interstitially incorporated P in amorphous Ta50N32O18, inserted into the largest voids, then relaxed, average over sites by RPBE on r²SCAN geometries (remark: the same calculation in r2SCAN missed its lab check; a learned potential made the glass; a lower path may be missing; the glass settled further at some sites; single hops understate the barrier to diffusion) → lowest single-hop migration barrier 1.62 eV, solution energy at the saddle point of the lowest-barrier hop, relative to bulk P 1.08 eV
interstitially incorporated Bi in amorphous Ir45Ta55, inserted into the largest voids, then relaxed, average over sites by PBEsol on r²SCAN geometries (remark: the same calculation in r2SCAN missed its lab check; a learned potential made the glass; single hops understate the barrier to diffusion) → lowest single-hop migration barrier 1.62 eV
interstitially incorporated Si in amorphous W39Si23N38, inserted into the largest voids, then relaxed, average over sites by RPBE on r²SCAN geometries (remark: the same calculation in r2SCAN missed its lab check; a learned potential made the glass; the glass settled further at some sites; single hops understate the barrier to diffusion) → lowest single-hop migration barrier 1.36 eV, solution energy at the saddle point of the lowest-barrier hop, relative to bulk Si 1.29 eV
interstitially incorporated Zn in amorphous Ni50Zr50, inserted into the largest voids, then relaxed, average over sites by PBEsol on r²SCAN geometries (remark: the same calculation in r2SCAN missed its lab check; a learned potential made the glass; single hops understate the barrier to diffusion) → lowest single-hop migration barrier 0.76 eV
interstitially incorporated Be in amorphous W4N, inserted into the largest voids, then relaxed, average over sites by r²SCAN (remark: this method missed its lab check; a learned potential made the glass; the glass settled further at some sites; single hops understate the barrier to diffusion) → lowest single-hop migration barrier 1.22 eV, solution energy at the saddle point of the lowest-barrier hop, relative to bulk Be 0.85 eV